Calculations on SrVS3 [Pm-3m] (constrained to the SrSiS3 lattice) with TM yield a N(E) within ~0.2 eV of EF of 0.598 states/eV per atom, a spin polarization near EF of 57.15 % and a largest local magnetic moment (spin contribution) of 0.870 μB.